DFT results

r2SCAN+rVV10//rev-vdW-DF2 gives the reaction Ru(Me-amd)2(CO)2* → Ru(Me-amd)(CO)2* + Me-amd* on Ru(0001) precovered with 7.5 O per nm² (1.59 nm² cell, Me-amd: N,N'-dimethylacetamidinate) (remark: the same calculation in rev-vdW-DF2 missed its lab check on clean surfaces' barriers; the barrier may be far too high, as the path may not begin at the reactant's lowest pose) an activation barrier from the adsorbed reactant of 1.86 eV and an energy of the transition state relative to the gas-phase reactant of -2.44 eV.
optB88-vdW//rev-vdW-DF2 predicts that the reaction CH3CH2I* → CH2CH2I* + H* on Rh(111) precovered with 6.0 Cl per nm² (1.01 nm² cell) (remark: the same calculation in rev-vdW-DF2 missed its lab check on clean surfaces' barriers) has an activation barrier from the adsorbed reactant of 1.25 eV, a reverse activation barrier from the separately adsorbed products of 0.55 eV and an energy of the transition state less that on the clean surface, both relative to the gas of 1.25 eV.